DFT results

Crystal	Symmetry	System	Functional	Remark	Result
copper platinum scandium oxide (Cu2PtSc3O6)	P-3m1	-	r²SCAN	-	width of the energy window where the principal components of Re ε differ in sign 0.45 eV; C* 6; CIELAB L* 50; a* (+ red, − green) -2; colour coordinate b* -5; lowest plasma energy ħω_p over all polarisations 0.00 eV
monoclinic Cu2SiS3	Cc	-	r²SCAN	-	volume 17.4 Å³ per atom
AlSi4As	P3m1	-	HSE06 with spin-orbit coupling where it matters, at 300 K	-	m*_DOS,e (HSE06) 1.46 m_e
Be3Si3O6N2	R3	-	HSE	-	calculated Eg (direct) 6.87 eV
Li2DyRhPt2	P-3m1	-	GGA-PBEsol	-	crystallographic density Dx 12.26 g/cm^3; density of states at the Fermi level 0.19 per eV per atom
Li2CuBi	F-43m	(110) surface	r²SCAN	-	vacuum work function 3.32 eV
aluminum germanide (Al3Ge)	Cmcm	without spin polarization	r²SCAN	-	volume 19.0 Å³ per atom
MoBO3	R-3c	-	r²SCAN, quasi-harmonic to first order	-	r²SCAN orientation-averaged coefficient of linear thermal expansion at 300 K 3.5 10⁻⁶/K; r2SCAN average linear TEC in the range 300–1000 K 4.7 10⁻⁶/K; r2SCAN Grüneisen parameter γ at 300 K 0.74; r2SCAN thermal pressure coefficient at 300 K 1.89 MPa/K
Mn2AlHfSiN5	P2_1	-	r²SCAN	-	crystallographic density Dx 5.82 g/cm^3; ΔE vs. competing phases 82 meV/atom; E_coh per atom 5.70 eV per atom
BaBi2OF10	P-1	-	the Bethe-Salpeter equation for an X-ray absorption spectrum (on r²SCAN's bands)	-	σ_abs at the first O K-edge XAS peak (BSE) 3.02 Mb
Ag2ZnSiTe4	I-4	temperature: 300	GGA-PBEsol	-	lattice thermal conductivity along the most conductive direction at 300 K from the Boltzmann transport equation with PBEsol 1.73 W/m·K; PBEsol-BTE mean phonon thermal conductivity at 300 K neglecting phonon-isotope scattering 1.71 W/m·K; proportion of heat-carrying phonon scattering caused by 4-phonon interactions at 300 K (Peierls-Boltzmann equation, DFT-PBEsol) 23.1 %; phonon mean free path at 50% cumulative lattice thermal conductivity at 300 K (BTE, PBEsol) 71.9 nm; κL along a at 300 K (PBEsol, phonon BTE) 1.73 W/m·K; κL along b at 300 K (BTE, PBEsol) 1.73 W/m·K
Rb3KBa4Ti4Nb4O24	R3m	-	GGA-PBEsol	-	bulk elastic modulus 115 GPa
intermetallic In6Ga	Pbcm	-	r²SCAN, for the best-conducting or the mean polarisation	-	lowest plasmon excitation energy (polarization-averaged or polarized along the best-conducting direction) 11.29 eV
magnesium hafnium titanium oxide (MgHfTiO5)	Pnma	temperature: 300	Boltzmann equation in PET-MAD, on a structure that the potential relaxed and DFT didn't	-	MLIP-BTE ⟨κ_lat⟩ at 300 K 4.53 W/m·K; κph at 300 K along the most thermally conductive direction, from the BTE using a machine learning potential (MLP) 7.30 W/m·K; phonon thermal conductivity κph in the direction where it is lowest, from the Boltzmann equation with an ML potential at 300 K 2.92 W/m·K; κL,max/κL,min at 300 K (MLIP, BTE) 2.50; mean phonon thermal conductivity κph at 300 K for isotopically pure material (Boltzmann transport, machine-learned force field) 4.54 W/m·K; average phonon broadening relative to mode frequency at 300 K from the BTE with a machine-learning force field 3.40 %
Zr5NCl3	P-3m1	-	r²SCAN	-	crystallographic density Dx 5.12 g/cm^3; ΔE vs. competing phases 45 meV/atom; E_coh per atom 5.55 eV per atom; density of states at the Fermi level 0.54 per eV per atom
copper indium gallium sulfide (Cu2InGaS4)	I-42m	-	r²SCAN	-	ΔHf -0.67 eV per atom
platinum silver hydride (Pt2Ag5H4)	P4/mmm	-	r²SCAN+D4	-	crystallographic density Dx 11.24 g/cm^3; ΔE vs. competing phases 41 meV/atom; density of states at the Fermi level 0.17 per eV per atom
GeNbTe	P4/nmm	-	r²SCAN+rVV10	-	ΔHf -0.44 eV per atom
LiGa2AlAs2Te2	Pmc2_1	-	r²SCAN+rVV10	-	ΔHf -0.59 eV per atom
potassium sodium gallium antimonide (K2NaGaSb2)	Ibam	-	r²SCAN+rVV10	-	volume 31.9 Å³ per atom
Na3AuB3H3	Im-3	-	r²SCAN, from the optical spectrum	-	Drude plasma frequency 1.67 eV
vanadium iron aluminum silicide (VFe5AlSi3)	R3m	-	r²SCAN	-	bulk elastic modulus 264 GPa
rubidium magnesium bromide (Rb2MgBr4)	I4/mmm	start: r²SCAN	G0W0@r²SCAN	-	smallest vertical quasi-particle gap at the G₀W₀ level with an r²SCAN reference 7.07 eV; energy of the minimum direct gap above Eg in r²SCAN-based G₀W₀ 0.31 eV
alpha-SnSe	Pnma	-	AMSET without the carriers' screening of phonons (r²SCAN's bands fitted to HSE06's, with spin-orbit coupling)	-	Seebeck coefficient calculated with AMSET at 600 K and an electron concentration of 10¹⁹ cm⁻³ -269 uV/K; inverse electron lifetime due to polar phonons in the impurity-free crystal at 600 K 74.0 per ps
tetragonal germanium phosphide	-	-	G0W0@r²SCAN	-	τe at 2 eV (G₀W₀) 19.7 fs; single-shot GW inelastic MFP of excited electrons at 2 eV 16.7 nm; single-shot GW inelastic MFP of excited electrons at 5 eV 3.6 nm; G0W0 hole lifetime at 2 eV 14.7 fs; hole IMFP at 2 eV (G0W0) 13.6 nm
cesium rubidium gold oxide (CsRb8AuO)	Cmcm	-	r²SCAN	-	volume 69.5 Å³ per atom
Suzuki-type Na6MgBr8	-	-	r²SCAN	-	volume 27.3 Å³ per atom
cadmium zinc selenide (CdZn2Se3)	Cmc2_1	-	HSE	-	calculated Eg (direct) 2.14 eV; calculated electronic band gap Eg with SOC included 2.00 eV
intermetallic Hg2In3	I-43d	-	r²SCAN	-	imaginary part of the interband dielectric function averaged over 800–2500 nm 84.1; mean absorption cross section per unit volume of a small sphere in water at wavelengths from 700 to 1350 nm 1.7 μm² per μm³; mean absorption cross section per unit volume of a small sphere in water at wavelengths from 400 to 700 nm 8.8 μm² per μm³
titanium iron silicide (TiFe3Si2)	P-3m1	(10-12) slab, without spin polarization	r²SCAN	-	vacuum work function 4.68 eV
magnesium zirconium nitride (Mg2Zr3N5)	C2/m	-	r²SCAN+rVV10	-	energy width ΔE of the transparent range above the lowest plasmon resonance 1.04 eV; width of the energy window where the principal components of Re ε differ in sign 0.33 eV; C* 14; CIELAB L* 48; a* (+ red, − green) 1; colour coordinate b* -14
wurtzite-derived zinc titanium nitride	-	(210) slab	r²SCAN	may be polar	specific surface energy 1.86 J m⁻²